Ni3PdSi4 in No. 6 was studied in SevenNet-l3i5 (machine-learned potential), where its energy of formation equals -0.5 eV per atom. NiPtTe2 in No. 160 (ε_biax = +1.6% in the (0001) plane) was studied in PBEsol, where its volume equals 21 Å³ per atom.